compound, symmetry, system, theory, remark, result
CuPt-ordered GaAs0.5P0.5, R3m, interstitial phosphorus, DFT-HSE06, -, donor level (0/+1) above Ev 0.78 eV; donor level (0/+1) below Ec 1.07 eV; acceptor level (−1/0) above Ev 1.09 eV; acceptor level (−1/0) below Ec 0.77 eV
AlGa2N3, Imm2, -, DFT-r2SCAN, -, cell volume per atom 11.1 A^3/atom
LaSe2, P21/c, hydrogen at an interstitial site, r2SCAN+rVV10 with HSE06 band edges, -, transition level (−1/+1) above Ev 0.55 eV; transition level (−1/+1) below Ec 0.13 eV
NiSbTe, Pmn21, "(0 1 1) face, a half layer of Te termination above Sb", DFT-r2SCAN, -, averaged surface energy E_surf 0.54 J/m2; mean direction-averaged surface stress (tensile positive) 1.5 N/m
ZnY2O4, C2/m, "samarium substituting for yttrium, site 4i at 0.34 0 0.19, in the growth that favours it most", r2SCAN with HSE06 band edges, further charges may be stable, formation energy in the 0 charge state with the Fermi level at the valence band maximum 0.03 eV
FeSi4P4, P1, "Si vacancy, site 1a at 0.85 0.97 0.7, in the growth that favours it most", r2SCAN with HSE06 band edges, further charges may be stable, formation energy with the Fermi level at midgap 2.72 eV
GaNdBaO4, P212121, gallium vacancy defect, r2SCAN with HSE06 band edges, further charges may be stable, no. of unpaired electrons for defect charge +1 0.00; no. of unpaired electrons for defect charge 0 1; no. of unpaired electrons for defect charge -1 0.00; no. of unpaired electrons for defect charge -2 1; no. of unpaired electrons for defect charge -3 0.00
Na6CdCl8, Fm-3m, "interstitial Cl, in the growth that favours it most", r2SCAN with HSE06 band edges, -, formation energy in the +1 charge state with the Fermi level at the valence band maximum 0.80 eV; formation energy in the 0 charge state with the Fermi level at the valence band maximum 2.52 eV; formation energy in the -1 charge state with the Fermi level at the valence band maximum 5.01 eV